First-principles data

amorphous ZrF4, reaction Zr* + 4 F* + 2 HCl(g) → Zr vacancy + ZrF2Cl2(g) + 2 HF(g) at a top Zr atom (originally bonded to 6 F), 1.39 nm² cell; r2SCAN+rVV10 (remark: this method missed its lab check on which materials etch; one site of one small amorphous model); overall reaction energy per atom removed 3.37 eV
In-Ga-Zn oxide (amorphous, 2:1:2 metal atomic ratio), In atom (bonded to 5 O; 3.33 Å from the defect) at an O vacancy holding one H (charge -1; as H on metal; the missing O was bonded to 2 Ga and 1 Zn; nearest metals Zn at 1.7 Å, Ga at 1.8 Å, Ga at 2.6 Å, Zn at 2.9 Å and In at 3.2 Å); LAK on r2SCAN geometries (remark: such values missed their lab check, which had only other elements; a learned potential made the glass; it may ionize in a larger cell; metals trap two of the electrons, and in HSE06 such forms are almost never as stable as charge +1; includes a lasting rearrangement of the glass); quadrupole coupling C_Q of ¹¹⁵In -196 MHz
amorphous InGaZnO4 (a-InGaZnO4), O atom (bonded to 1 In and 3 Ga; 2.75 Å from the defect) at an O vacancy holding one H (charge -1; as H on metal; the missing O was bonded to 1 In, 1 Ga and 1 Zn; nearest metals In at 1.9 Å, Ga at 2.1 Å, Zn at 2.1 Å, Ga at 2.8 Å and Ga at 3.2 Å); LAK on r2SCAN geometries (remark: such values missed their lab check; a learned potential made the glass; it may ionize in a larger cell; metals trap two of the electrons, and in HSE06 such forms are almost never as stable as charge +1); quadrupole coupling C_Q of ¹⁷O 2.41 MHz
interstitial H at the interface between SiO2 and Si0.75Ge0.25(110) strained to the Si lattice, 0.6 Å into the Si0.75Ge0.25 from interface 2, bonded to 2 Si at charge +1, bonded to 1 Si at charge -1; HSE06 hybrid DFT (remark: one site in one model; this method missed its lab check); transition level above valence band of Si0.75Ge0.25 (+1/-1) 0.45 eV; transition level below conduction band of Si0.75Ge0.25 (+1/-1) 0.44 eV; transition level above valence band of amorphous SiO2 (+1/-1) 4.32 eV; transition level below conduction band of amorphous SiO2 (+1/-1) 3.15 eV
OH-covered m-HfO2(001) with 7.6 nm⁻² bridge-bonded OH, after one-for-one F-for-OH exchange of 7.6 OH nm⁻², removal of one surface atom as HfF4(g), 1.05 nm² cell; r2SCAN+rVV10 (remark: not checked against measurements; an upper bound); removal energy (at the easiest site found, with any ligands taken from the surface) 6.76 eV
polar orthorhombic (Pca21) ZrO2 with Gd on 6.25% of the cation sites and compensating vacancies on 1.56% of the O sites, (001) film at -3% biaxial strain, one quasi-random Zr30Gd2O63 cell, single domain, axis 1 the long one and 3 along the polarization as counted from fluorite; r2SCAN+rVV10 (remark: not checked against measurements); piezoelectric constant e31 1.12 C/m²; piezoelectric constant e32 -2.16 C/m²; piezoelectric constant e15 0.29 C/m²; piezoelectric constant e24 1.22 C/m²
alpha-Si3N4, zinc interstitial defect; r2SCAN with HSE06 band edges (remark: a lower state may be missing); zero phonon line (electron capture at charge +2) 3.39 eV; relaxation energy (electron capture at charge +2) 1.05 eV; mean phonon energy (electron capture at charge +2) 64 meV; lower bound on the Huang Rhys factor (electron capture at charge +2) 16.6; classical barrier to nonradiative capture (electron capture at charge +2) 1.29 eV; emission width at 300 K (electron capture at charge +2) 0.66 eV
amorphous In2O3 (a-In2O3), In atom (bonded to 5 O; 3.24 Å from the defect) at an O vacancy holding one H (charge +1; as H on metal; the missing O was bonded to 4 In; nearest metals In at 2.2 Å, In at 2.2 Å, In at 2.4 Å, In at 2.6 Å and In at 3.6 Å); LAK on r2SCAN geometries (remark: such values missed their lab check, which had only other elements; a learned potential made the glass; includes a lasting rearrangement of the glass); quadrupole coupling C_Q of ¹¹⁵In 201 MHz
a shorted capacitor of tetragonal (P4mm) BaTiO3 (001) between RuO2-ended SrRuO3(001) electrodes, 25 cation planes thick, ending in BaO, cubic perovskite SrRuO3 strained to fit the film, abrupt single-domain model, at the interface that the polarization points toward; r2SCAN+rVV10 (remark: not checked against measurements); areal density of contacts from the film's O to the electrode's Ru 6.4 per nm²; shortest length of contacts from the film's O to the electrode's Ru 2.06 Å; mean length of contacts from the film's O to the electrode's Ru 2.06 Å; areal density of contacts from the film's Ba to the electrode's O 25.4 per nm²; shortest length of contacts from the film's Ba to the electrode's O 2.79 Å; mean length of contacts from the film's Ba to the electrode's O 2.79 Å
amorphous SiO2 with 4.1 OH per nm², reaction O-[C3H9Si]* + RuCpEt(CO)2 → O-Ru(C5H5)(CO)2* + [C3H9Si]Et (RuCpEt(CO)2 = dicarbonyl(cyclopentadienyl)(ethyl)ruthenium) at a full inhibitor layer of (dimethylamino)trimethylsilane (bound by SiMe3(NMe2) + H* → SiC3H9* + C2H7N; 2.8 per nm²), less one molecule per cell,, 1.45 nm² cell, gas at 10 Pa; transition-state theory on r2SCAN+rVV10 (remark: not checked against measurements; from a constrained structure, not a true saddle; one patch of a glass that a learned potential made; the final products' energy is unknown; the slab has a lower form; with estimated vibrations); log10 of the net rate per site in s⁻¹, ignoring competing reactions (150 °C) -52.2; log10 of the net rate per site in s⁻¹, ignoring competing reactions (250 °C) -42.5; log10 of the net rate per site in s⁻¹, ignoring competing reactions (350 °C) -35.9
In-Ga-Zn oxide (amorphous, 2:1:3 metal atomic ratio), O atom (neighbours Zn at 2.01 Å (which has 4 O), Zn at 2.04 Å (5 O), In at 2.12 Å (5 O), In at 2.15 Å (5 O); 2.12 Å from the defect) at an O vacancy (charge +2; the missing O was bonded to 1 In, 1 Ga and 2 Zn; nearest metals Zn at 1.8 Å, In at 2.1 Å, Zn at 2.5 Å, Ga at 2.7 Å and Zn at 3.1 Å); LAK on r2SCAN geometries (remark: such values missed their lab check; a learned potential made the glass; includes a lasting rearrangement of the glass); quadrupole coupling C_Q of ¹⁷O 3.36 MHz; field-gradient asymmetry η 0.54
TiSi2 (titanium silicide) (space group No. 70), freestanding 0.64 nm (001) film, with a the shortest axis and c the longest, 3 atomic layers, with 5.1 F atoms/nm² adsorbed in an ordered layer on the top face, 300 K, current along [1-10]; RPBE on rescaled r2SCAN geometries (remark: not checked against measurements; functionals differ widely on its moments); ballistic conductance per width 3.64 G₀/nm; ballistic conductance per cross-sectional area 0.436 ×10¹⁵ S/m²; ratio to the bulk's ballistic conductance per area 0.712; ratio to the bulk's conductivity (at the same constant relaxation time) 0.287; ratio to the clean film's ballistic conductance (along the same crystal direction) 0.826
the reaction TaCp2* → Ta(Cp)* + (Cp)* on Si-terminated TaSi2(10-12); rev-vdW-DF2 (remark: the surface itself rearranges; the barrier may be far too high, as the path may not begin at the reactant's lowest pose); Ta-C distance in the transition state (breaking bond) 2.75 Å; magnitude of the transition state's imaginary frequency (rigid slab) 167 cm-1; net Bader charge on the adsorbate in the transition state -0.05 e; zero-point correction to the forward barrier -0.03 eV
the gas-phase reaction WEt6 + NH3 → WEt5(NH2) + C2H6; transition-state theory on ωB97M(2)//PBE0-D3(BJ) (remark: not checked against measurements; the barrier from the reactants' complex may be much higher); log10 of the rate per molecule in s⁻¹ under 100 Pa of the co-reactant (200 °C) -6.4; log10 of the rate per molecule in s⁻¹ under 100 Pa of the co-reactant (300 °C) -4.9; log10 of the rate per molecule in s⁻¹ under 100 Pa of the co-reactant (400 °C) -3.7
TiN(111) slab capped by a complete layer of NH in place of the next N plane, surface N atom (bonded to H and 3 Ti; level with the surface's top heavy atom; one of 12 alike); RPBE ΔSCF on r2SCAN+rVV10 geometries (remark: its lab check passed, but had no case like this; an idealized termination); core-level N 1s binding energy (from the Fermi level, calibrated to one measured line) 396.50 eV; core-level N 1s binding-energy shift (relative to the substrate's own line) -0.72 eV
amorphous In2O3 capped with amorphous HfO2, O atom (bonded to 1 H at 0.98 Å and 3 In at 2.11 to 2.34 Å; bonded to the added H; 2.3 Å into the amorphous In2O3 from the interface) at an O vacancy with added NH (charge +4; 1.3 Å into the amorphous In2O3 from the interface) in a stack; HSE06 ΔSCF (remark: atoms' shifts narrowly missed their lab check; one small model of the interface; includes a wider rearrangement of the stack; atoms move off their sites; the passivant doesn't stay bonded at the defect); core-level O 1s binding-energy shift (relative to the same atom without the defect) 2.23 eV
TiAl intermetallic (space group No. 123), complex stacking fault (CSF) on (111), with a shift of 1/6[-211]; LDA on r2SCAN geometries (remark: the same calculation in r2SCAN missed its lab check); fault energy 370 mJ/m²
Al3Ti (space group I4/mmm), D022 structure; RPBE on rescaled r2SCAN geometries (remark: not checked against measurements); bulk ballistic conductance per area at 300 K (along [100]) 0.537 ×10¹⁵ S/m²
Rh2Si (rhodium silicide) (space group No. 62); PBEsol + defect scattering theory (remark: not checked against measurements); residual resistivity per at.% of excess Rh (dilute limit, with Rh on Si's site as the compensating defect) 55.0 μΩ cm
gas-phase dissociation Si(OH)2(OEt)2⁺ → Si(OH)(OEt)2 + OH⁺; ωB97M-V//ωB97X-D3(BJ) (remark: not checked against measurements); dissociation energy at 0 K 9.41 eV
Si(100)-(2×1), with one NH2 and one H on each dimer, and every NH2 on the same side of the row, Cl atom (bonded to B; one of 3 alike) of intact adsorbed BCl3, coverage 0.85 per nm²; r2SCAN+rVV10; bond length Cl-B 1.85 Å; height above the adsorbate-free surface's top heavy atom 0.2 Å
formation of the Br⁺ fragment ion from gaseous RuBr(CO)3⁺ by neutral loss of Ru(CO)3; ωB97M-V//ωB97X-D3(BJ) (remark: not checked against measurements); dissociation energy at 0 K 6.80 eV
thermal atomic layer deposition of rhodium from Rh(cod)Cp and NH3 on the Rh(211) surface, doses: 10 Pa for 2 s then 100 Pa for 10 s, with 5 s purges, cod: 1,5-cyclooctadiene; a mean-field microkinetic model on r2SCAN+rVV10//rev-vdW-DF2 (worse than guessing on published processes) (remark: this model missed its lab check; every site acts as a step edge in the model; the precursor already loosens a ligand as it lands; the model has no sink for the precursor's carbon, so any that stays limits growth; no sign that the precursor is stable; the slab's lower magnetic state isn't used; near this end, the cycles swing, perhaps falsely, and their mean is taken); highest temperature of the ALD window (scanned from 50 to 400 °C) 400 °C
the gas-phase dissociative electron attachment e⁻ + Ir(SiH3)(CO)4 → Ir(SiH3)(CO)3⁻ + CO; ωB97M-V//ωB97X-D3(BJ) (remark: not checked against measurements); thermochemical threshold energy at 0 K -0.77 eV
polar orthorhombic (Pca21) ZrO2 with La on 3.12% of the cation sites and Ta on 3.12% of the cation sites, stress-free, one quasi-random Zr30LaTaO64 cell, uniform polarization reversal with oxygen crossing the cation planes, through Pbcm; DFT (PBEsol) (remark: not checked against measurements); switching barrier 130.7 meV per formula unit; energy of the reversed state relative to the start, with the dopants left in place 0.0 meV per formula unit; spontaneous polarization (half the charge switched along c) 66.8 μC/cm²
Cu on the Al site at the Σ3 (111)[1-10] symmetric tilt grain boundary of CsCl-type NiAl, 7.04 solute atoms per nm²; r2SCAN meta-GGA (remark: the solute's site lies off the boundary plane); shortest Cu-Ni distance 2.35 Å; shortest Cu-Al distance 2.78 Å; Bader charge of the Cu solute -0.12 e; expansion normal to the boundary, relative to the clean one -0.03 Å
(111)-oriented germanium in which every top surface atom carries one H atom, etch step (*Ge)3Ge(OH) + HF(g) → (*Ge)2GeF(OH) + *GeH (HF breaking the Ge-Ge back bond), 1.25 nm² cell; rev-vdW-DF2//r2SCAN+rVV10 (remark: r2SCAN+rVV10 missed its lab check on barriers); activation barrier (from the adsorbed state) 2.07 eV; reverse barrier 1.18 eV
O atom elimination from CrO2(NH2)2 upon gas-phase electron capture to leave the CrO(NH2)2⁻ anion; r2SCAN-D4//ωB97X-D3(BJ) (remark: not checked against measurements; the double hybrid and the other functionals disagree; a structure keeps a stray imaginary mode); thermochemical threshold energy at 0 K 4.43 eV
B2H6 adsorbed on a free sheet of graphene, coverage 0.77 per nm², intact; rev-vdW-DF2//r2SCAN+rVV10 (remark: not checked against measurements); adsorption energy (negative if bound) -0.25 eV
gas-phase reaction Al(CH3)ClF → AlClF + CH3; a collision-limit estimate on CCSD(T)//PBE0-D3(BJ) with Lindemann falloff (remark: not checked against measurements); log10 of an upper bound on the rate constant in s⁻¹ (300 °C, in 100 Pa of N2) -14.5
Si0.5Ge0.5(100)-(2×1) with its dimer atoms each bearing one F, etch step F2(g) → F (on a further Ge) + F (on a further Si), with the surface's Ge-Si parted (the first reaction of F2 near the Si-Ge back bond of (*Ge)SiF3; once the site has reacted with 2 F2), at a site where one Ge atom starts bonded to Si at 2.36, Ge at 2.43, Ge at 2.44, Ge at 2.45 Å, 1.22 nm² cell; HSE06-D3(BJ)//r2SCAN+rVV10 with a ωB97M-V cluster correction (remark: not checked against measurements; one random arrangement of the alloy); adsorption energy before reaction (negative if bound) -0.08 eV; reaction energy (from the separated reactants to the product) -7.70 eV
gas-phase dissociative electron attachment e⁻ + nPrSH → nPr + SH⁻, parent molecule: 1-propanethiol; PBE0-D3(BJ)//ωB97X-D3(BJ) (remark: not checked against measurements); thermochemical threshold energy at 0 K 0.89 eV